- low-density a-InGaZnO4 (ρ = 4.75 g/cm³), O atom (bonded to 2 In, 1 Ga and 1 Zn; 2.77 Å from the defect) at an O vacancy holding two H (charge +2; as one H on metal and a hydroxyl; the missing O was bonded to 1 In and 3 Zn; nearest metals Zn at 1.9 Å, In at 1.9 Å, Zn at 2.0 Å, Zn at 3.1 Å and Zn at 3.2 Å): LAK on r2SCAN geometries (remark: such values missed their lab check; a learned potential made the glass) C_Q (e²qQ/h) of ¹⁷O 3.29 MHz